First-principles data

tetragonal CdW₂Ti (space group P4/nmm); r2SCAN; bulk modulus B0: 152 GPa
monoclinic Sc₂Cu₄Dy₂Na₂S₉ (space group C2/m), (100)-oriented surface; r2SCAN; surface energy σ: 0.61 J m-2
orthorhombic ZnNa₂H₂Te (space group Pmmn); r2SCAN+rVV10; rigidity modulus: 15 GPa; Young's modulus: 37 GPa
monoclinic Sr₁₉SiO₂₀ (space group P2₁), (010)-oriented surface; r2SCAN (remark: may be polar); surface energy σ: 0.59 J m-2
trigonal Ta₂Zn₂Mg₂O₉ (space group P-3c1); DD-r2SCANH with spin-orbit coupling; DD-r²SCANH direct–fundamental gap difference Eg,dir − Eg: 0.23 eV
CsNb3O8 (space group P21/m); HSE06; atomic volume: 16.5 Å³ per atom
trigonal Ga₃Sr₃Ge₂SbO₁₄ (space group P321); r2SCAN; atomic volume: 13.6 Å³ per atom
monoclinic HfAs₂O₇ (space group C2); an optimally tuned hybrid (PBE-based, with a spin-orbit correction); offset of the lowest direct gap above the band gap, calculated with the optimally tuned hybrid: 0.00 eV
Mg2Mn2Ta2O9 (space group P-3c1); HSE06; atomic volume: 11.3 Å³ per atom
tetragonal Hf₅NaGe₅Sb₅ (space group P4/nmm); r2SCAN+rVV10; atomic volume: 20.8 Å³ per atom
AlGeAsO6 (space group P42nm); r2SCAN+rVV10; atomic volume: 9.0 Å³ per atom
kappa-NiMo₄Hf₉; r2SCAN; magnetic moment: 0.00 μB/atom
Mn3Co2As5 (space group R-3m), (01-15) surface; r2SCAN; surface energy σ: 0.99 J m-2
tetragonal Al₁₄Na₃Ge₂ (space group I4/mmm); r2SCAN+rVV10; formation enthalpy: -0.03 eV per atom
tetragonal Nb₂NiO₆ (space group P4₂/mnm); r2SCAN+U+rVV10; largest atomic magnetic moment: 1.70 Bohr magnetons; saturation magnetisation μ_0M_s: 0.00 T; E(lowest non-FM order) − E(FM): -5 meV per magnetic atom
orthorhombic GeS; r2SCAN+D4; bulk modulus B0: 28 GPa; vs measured: bulk modulus 40.7 GPa (alpha-SnS type)
Ta3Ga2C2 (space group P63/mmc); r2SCAN; magnetic moment: 0.00 μB/atom
hexagonal Pt₂Ru (space group P6₃/mmc), (0001)-oriented surface; r2SCAN+rVV10; vacuum work function: 5.55 eV
ScTiCo2Si2 (space group P21/m), (201) surface; r2SCAN; vacuum work function: 3.95 eV
LiV6O7 (space group C2/m); r2SCAN; elongation ratio of the Wulff shape: 1.03; flatness of the minimum-surface-energy crystal shape: 1; weighted surface energy of the Wulff shape: 1.35 J m-2; energy of formation for a particle 5 nanometres in size: -2.213 eV per atom; particle sphericity from the Wulff construction: 0.82
monoclinic Hf₂Y₃RbO₉ (space group P2₁/m); PBEsol; formation enthalpy: -3.36 eV per atom
orthorhombic Zn₅Ba₄As₄O₃ (space group C222₁), (021)-oriented surface, alternate slab termination; r2SCAN+rVV10; surface energy σ: 0.87 J m-2
orthorhombic GePSe (space group Pnna); r2SCAN+rVV10; atomic volume: 24.4 Å³ per atom
monoclinic NbBa₂N₃ (space group C2/c); HSE06; formation enthalpy: -1.09 eV per atom